Calculated properties

amorphous indium-zinc oxide (1:1 In:Zn), O atom (bonded to 3 In; 2.71 Å from the defect) at an O vacancy holding one H (charge +1; as H on metal; the missing O was bonded to 1 In and 3 Zn; nearest metals Zn at 1.9 Å, Zn at 2.0 Å, Zn at 2.1 Å, Zn at 2.7 Å and In at 3.0 Å) | HSE06 on r2SCAN geometries (remark: such values missed their lab check; a learned potential made the glass; includes a lasting rearrangement of the glass) | ¹⁷O quadrupolar coupling constant C_Q 5.10 MHz
free pair of neutral fluorine and tellurium atoms, lowest electronic state found, classical scattering by the repulsive part of the potential, by centre-of-mass energy | scalar-relativistic CCSD(T) (remark: not checked against measurements) | momentum-transfer cross section at 100 eV 3.25 Å² | momentum-transfer cross section at 300 eV 1.99 Å² | momentum-transfer cross section at 1000 eV 0.969 Å² | momentum-transfer cross section at 3000 eV 0.451 Å²
Mg-substituted polar orthorhombic ZrO$_2$ with Mg on 3.12% of cation sites and 1.56% of the O sites vacant to compensate it, clamped to the polar phase's (111) plane at +3% biaxial strain, in its own lowest orientation, one quasi-random Zr31MgO63 cell | r2SCAN+rVV10 (remark: the best-oriented polar phase is strongly distorted) | average AIM (Bader) charge of Mg 1.77 e | average AIM (Bader) charge of Zr 2.69 e | average AIM (Bader) charge of O -1.35 e
bare TiN(100) surface, reaction Ru(tmm)(CO)3 → RuC7H6O3* (in which its C bonds to the surface's N; Ru(tmm)(CO)3 = tricarbonyl(trimethylenemethane)ruthenium), 1.16 nm² cell | RPBE//r2SCAN+rVV10 (remark: r2SCAN+rVV10 missed its lab check on barriers) | E$_a$ from the adsorbed state 0.73 eV | ΔE$_{TS}$ (vs. separated reactants) 1.35 eV
gas-phase reaction Ni(dmae)2 → Ni(dmae) + dmae, dmae: 2-dimethylaminoethoxo | ωB97M(2)//PBE0-D3(BJ) (remark: not checked against measurements; a ground state's spin is unsure) | DH_298 (bond dissociation enthalpy) 469.2 kJ mol⁻¹
junction with 4 monolayers of bcc Mo(110) between two fcc Ir(111) electrodes, listed from the bottom up, matched at 15:14:15 surface cells, strained by up to 1.4%, each crystal's close-packed rows turned from the last one's by 11° then 11°, the two leads aligned | r²SCAN (remark: an idealized interface) | interlayer distance between Mo and the upper Ir 2.29 Å | shortest molybdenum–iridium distance between the molybdenum and the iridium on top of it 2.49 Å
the aqueous oxidation of the Ge-H bond of Ge(GeH3)2F-H (a cluster model of germanium) by H2O2, 3 further explicit waters, etchant at 1 mol/L, multistep oxidation | PBE0-D3(BJ)/SMD//B3LYP-D4 (remark: this method missed its lab check; in ωB97M-V/SMD it lies below a neighboring minimum, so is no barrier from that side) | free energy of activation from the separated reactants to the first transition state at 25 °C (Ge–O bond formation with 2 hydrogen transfers) 61.9 kJ mol⁻¹
bare Cu(111), reaction [C4H9S]* + MoO2Cl2 → Cl* + [C4H9S]MoO2Cl at a full inhibitor layer of butanethiol (bound by BuSH → C4H9S* + ½ H2; 6.1 per nm²), less one molecule per cell,, 1.48 nm² cell, gas at 10 Pa | transition-state theory on rev-vdW-DF2//r2SCAN+rVV10 (remark: not checked against measurements; with estimated vibrations) | activation energy from the local Arrhenius slope for gaseous product desorption at 400 °C 0.91 eV | log10 of the rate coefficient for desorption of the gaseous product in s⁻¹ at 400 °C 11.4